crystal & symmetry & method & greatest mass of either carrier in any direction [mₑ] \\
\hline
orthorhombic Ag₂SnTe₂S & Cmc2₁ & r2SCAN+rVV10 & 1.50 \\